Computed values

r2SCAN+rVV10 run on individual manganese atom adsorbed on the (111) surface of aluminum under an equibiaxial compressive strain of 1.5% finished: adatom–Al bond length (shortest) at the lowest-barrier diffusion transition state = 2.61 Å, perpendicular height at the transition state for the most favourable hop, referenced to the clean surface's highest atom = 2.00 Å, abs(ms) of the adatom from Hirshfeld partitioning, saddle point of the lowest-barrier hop = 4.74 μ_B